Computed values

As-exposed Si(001) with incorporated B at Δμ_As = −0.03 eV
functional: r2SCAN
surface free energy γ<sub>s</sub>: 0.436 J/m²
clearing chemical potential: -0.972 eV
average of the surface stress: 1.92 N/m
distance from a phase boundary: 0.94 eV
segregation energy (E<sub>segr</sub>): 0.464 eV